Computed values

Q: What does r2SCAN give for the recoil ejection of SiF from the surface of clean Si(100)-p(2×2) (buckled dimers) + 3.4 HF/nm² (whole SiF group kicked along the outward surface normal, 3 Si–Si bonds to the surface, group's Si atom 1.51 Å below the topmost atom, 1.18 nm² cell, 0 K) (remark: Bader's method divides the host's own bonds unreliably)?
A: The atoms-in-molecules (AIM) charge on the kicked Si before the impulse is 0.78 e and the average Bader charge on the bonded Si neighbours prior to recoil is 0.20 e.